First-principles data

At the r2SCAN+rVV10 + transition-state theory with a kT/h prefactor level, a threefold-coordinated Si atom with one dangling bond and three O neighbours, near the interface between SiO2 and Si(110) (4.3 Å into the amorphous SiO2 from interface 2, total charge 0, reaction: Si• + HF → Si-F + H) (remark: one path at one site in one model; the released atom ends up bonded, not free; may include a change elsewhere in the stack; the reactants have a lower arrangement; not checked against measurements) shows a lg(kf/s⁻¹), ZPE-corrected, at 125 °C of 10.2 and a lg(kf/s⁻¹), ZPE-corrected, at 400 °C of 11.5.
At the HISS + transition-state theory with a kT/h prefactor level, regular network Hf-O bond near the interface of a-InGa3Zn2O8 with an a-HfO2 overlayer (1.7 Å into the amorphous HfO2 from interface 1, total charge 0, reaction: Hf-O + H2 → Hf-H + H-O) (remark: one path at one site in one model; not checked against measurements) shows a lg(kf/s⁻¹), ZPE-corrected, at 125 °C of -4.3, a lg(kf/s⁻¹), ZPE-corrected, at 400 °C of 3.0, a log10 k_−1 (k_−1 in s⁻¹, reverse step, ZPE-corrected) at 125 °C of 5.0 and a log10 k_−1 (k_−1 in s⁻¹, reverse step, ZPE-corrected) at 400 °C of 8.5.
According to r2SCAN + transition-state theory with a kT/h prefactor, a Si_3≡C• defect near the interface of SiO2 on the polar faces of 4H-SiC (0.8 Å into the 4H-SiC from interface 2, the C face, (000-1), of 4H-SiC against SiO2, total charge 0, reaction: C• + HF → C-F + H) (remark: one path at one site in one model; not checked against measurements) has a lg(kf/s⁻¹), ZPE-corrected, at 125 °C of -24.3, a lg(kf/s⁻¹), ZPE-corrected, at 400 °C of -8.9, a log10 k_−1 (k_−1 in s⁻¹, reverse step, ZPE-corrected) at 125 °C of 5.1 and a log10 k_−1 (k_−1 in s⁻¹, reverse step, ZPE-corrected) at 400 °C of 8.5.
According to r2SCAN+rVV10 + transition-state theory with a kT/h prefactor, a Ge dangling bond (backed by three Ge) near the interface of GeO2 on Ge(001) (0.9 Å into the Ge from interface 1, total charge 0, reaction: Ge-H + H′2 → Ge-H′ + HH′) (remark: one path at one site in one model; not checked against measurements) has a lg(kf/s⁻¹), ZPE-corrected, at 125 °C of -22.4, a lg(kf/s⁻¹), ZPE-corrected, at 400 °C of -7.8, a log10 k_−1 (k_−1 in s⁻¹, reverse step, ZPE-corrected) at 125 °C of -23.1 and a log10 k_−1 (k_−1 in s⁻¹, reverse step, ZPE-corrected) at 400 °C of -8.2.